With SevenNet-l3i5 (machine-learned potential), we obtain for phosphorus at the silicon position (P_Si) (site 2 of 2) in ZrNb₂Si₂C₅ (P3m1) (substituted fraction x = 1/8) a substitution energy of 0.79 eV.

Calculations on a neutral carbon-site vacancy (V_C) (site 1 of 3) in Sn₂Si₄C₅Ge (P2) (24 atoms/cell) with HISS+SOC yield a computed widest gap near the Fermi level of 1.097 eV and a computed gap between filled and empty levels of 1.097 eV.

Calculations on a (010) film of Sr2FeTaO6 (about 11 Å thick, with S for the outermost O) with HISS (remark: doubtful: the result may owe much to the strain of another method's geometry) yield an ionization potential of 7.34 eV.

Calculations on Mn8V3FeAl4 (Pm-3m) with DFT (r2SCAN) (remark: doubtful) yield a net moment of 1.25 μB per atom.

Calculations on a (110) slab of KBaHgSb (F4̄3m) (slab thickness = 14.4 Å) with hybrid DFT (HSE06) yield a surface energy of 0.34 J/m².

With DFT-PBEsol, we obtain for the (001) surface of UAs (Fm-3m) (14.2 Å film) a surface energy of 1.13 J/m².

Calculations on Au₃O₂ (R3̄m) with hybrid DFT (HSE06) yield a density of states within about 0.4 eV of the Fermi level of 0.315 states/eV per atom.

Calculations on the (100) surface of Pt3Au2Cu4 (C2/m) (8.0 Å film) with hybrid DFT (HSE06) yield a work function of 4.75 eV.

With r2SCAN+SOC, we obtain for a (112̄0) slab of InGa₂AlP₄ (P3m1) (slab thickness = 3.9 Å) (remark: doubtful: it includes the strain energy of another functional's geometry) a surface energy of 0.63 J/m².

With PET-MAD-S 1.6 (machine-learned potential), we obtain for a (110) slab of Sc₄GeTe₄ (C2/m) (slab thickness = 11.3 Å) a surface energy of 1.02 J/m².

With DFT-PBEsol, we obtain for a (010) slab of PbFe₂HfO₆ (Pmn2₁) (slab thickness = 11.1 Å) (remark: not the ground state) a net moment of 0.74 μB per atom.

Calculations on Hf substituting for Ta (3-fold site) in Ba5Ta4O15 (P-3m1) (1 in 4) with DFT-PBEsol yield a substitution energy of 1.64 eV.